Computed values

## Ga4AlP5 [Imm2, orthorhombic], -2.4% (001) biaxial strain
DFT-PBE results
harmonic average of the effective mass of holes over crystal directions: 0.236 m₀
energy relative to the unstrained structure: 10.72 meV per atom
mean in-plane stress σ∥ (positive = tensile): -3.439 GPa